Compound	Symmetry	System	Theory	Remark	Result
cubic K2SnCl6	-	-	TPSS	doubtful	directionally averaged hole effective mass (harmonic mean) 1.789 m0
cubic Cs2PdBr6	Fm-3m	on the lattice of Cs2PdI6	PBEsol	doubtful	directionally averaged hole effective mass (harmonic mean) 1.834 m0
hexagonal LiInO2	P63/mmc	-	PBEsol	doubtful	directionally averaged hole effective mass (harmonic mean) 1.802 m0
hexagonal GaBN2	P-6m2	-	LDA	-	directionally averaged hole effective mass (harmonic mean) 0.551 m0; modulus of rigidity (Hill average) 36.12 GPa; modulus of elasticity (Hill average) 97.97 GPa; elastic stiffness constant C11 463.0 GPa; elastic stiffness constant C12 380.1 GPa
orthorhombic Sr2TiSnO6	Amm2	-	LDA+U	doubtful	directionally averaged hole effective mass (harmonic mean) 1.102 m0
Li2CuTeS3I	Cm	+1% biaxial strain in the (010) plane	PBE	-	directionally averaged hole effective mass (harmonic mean) 0.763 m0; elastic strain energy 0.496 meV per atom
orthorhombic Zr3TiO8	C222	-	PBEsol	doubtful	directionally averaged hole effective mass (harmonic mean) 2.934 m0
hexagonal KAs4O6I	P6/mmm	-	PBEsol	-	directionally averaged hole effective mass (harmonic mean) 0.826 m0